Simulation summary

## LiSbF6 [R-3]
DFT-r2SCAN results
mean phonon frequency (Li): 322 cm-1
mean phonon frequency (Sb): 248 cm-1
mean phonon frequency (F): 323 cm-1

## monoclinic C₁₆H₁₀ClN₃O₂Zn [P2₁/m]
r2SCAN+rVV10 results
mean phonon frequency (Zn): 164 cm-1
mean phonon frequency (C): 882 cm-1
mean phonon frequency (O): 473 cm-1
mean phonon frequency (N): 730 cm-1
mean phonon frequency (H): 1672 cm-1
mean phonon frequency (Cl): 150 cm-1

## PrFeGe3 [I4mm]
DFT-r2SCAN results
mean phonon frequency (Pr): 101 cm-1
mean phonon frequency (Fe): 238 cm-1
mean phonon frequency (Ge): 146 cm-1

## tetragonal Cu₆TiMoSe₈ (copper titanium molybdenum selenide) [P4̄2m]
DFT-r2SCAN results
mean phonon frequency (Cu): 140 cm-1
mean phonon frequency (Ti): 289 cm-1
mean phonon frequency (Mo): 224 cm-1
mean phonon frequency (Se): 161 cm-1

## triclinic Cu₃Nb₂O₈ (copper niobium oxide) [P1̄]
DFT-r2SCAN results
mean phonon frequency (Cu): 202 cm-1
mean phonon frequency (Nb): 258 cm-1
mean phonon frequency (O): 439 cm-1

## monoclinic Co₃FeO₈ (cobalt iron oxide) [Cc]
r2SCAN+U results
mean phonon frequency (Co): 339 cm-1
mean phonon frequency (Fe): 256 cm-1
mean phonon frequency (O): 478 cm-1

## rhombohedral BaC₂N₂O₂ [R3̄c]
DFT-r2SCAN results
mean phonon frequency (Ba): 95 cm-1
mean phonon frequency (C): 977 cm-1
mean phonon frequency (O): 501 cm-1
mean phonon frequency (N): 696 cm-1

## monoclinic B₂O₄Zn [C2/c]
DFT-r2SCAN results
mean phonon frequency (Zn): 168 cm-1
mean phonon frequency (B): 842 cm-1
mean phonon frequency (O): 586 cm-1

## wurtzite-derived MoN₄Zn₃
DFT-r2SCAN results
mean phonon frequency (Zn): 173 cm-1
mean phonon frequency (Mo): 279 cm-1
mean phonon frequency (N): 536 cm-1

## hexagonal Sc₃InN₂ (scandium indium nitride) [P6₃/mmc]
DFT-r2SCAN results
mean phonon frequency (Sc): 265 cm-1
mean phonon frequency (In): 102 cm-1
mean phonon frequency (N): 463 cm-1

## K2NiF6 [Fm-3m]
r2SCAN+U results
mean phonon frequency (K): 123 cm-1
mean phonon frequency (Ni): 400 cm-1
mean phonon frequency (F): 317 cm-1

## tetragonal Cu₂MnSnTe₄ (copper manganese tin telluride) [I4̄2m]
r2SCAN+rVV10 results
mean phonon frequency: 122 cm-1
Debye temperature of the mean phonon frequency: 234 K
widest phonon gap: 9 cm-1
zero point energy: 22.7 meV/atom
isochoric specific heat at 298 K: 0.238 J/(g K)

## Ba2Ta2TeO10 [Pbca]
DFT-r2SCAN results
mean phonon frequency (Ba): 91 cm-1
mean phonon frequency (Ta): 182 cm-1
mean phonon frequency (Te): 258 cm-1
mean phonon frequency (O): 450 cm-1

## monoclinic K₂NbF₇ (potassium niobium fluoride) [P2₁/c]
DFT-r2SCAN results
mean phonon frequency (K): 129 cm-1
mean phonon frequency (Nb): 284 cm-1
mean phonon frequency (F): 303 cm-1

## orthorhombic BaY₂Te₄ (barium yttrium telluride) [Cmcm]
r2SCAN+rVV10 results
mean phonon frequency (Ba): 79 cm-1
mean phonon frequency (Y): 128 cm-1
mean phonon frequency (Te): 95 cm-1

## cubic Ba₂MnIrO₆ (barium manganese iridium oxide) [Fm3̄m]
r2SCAN+U results
mean phonon frequency (Ba): 104 cm-1
mean phonon frequency (Mn): 171 cm-1
mean phonon frequency (Ir): 185 cm-1
mean phonon frequency (O): 347 cm-1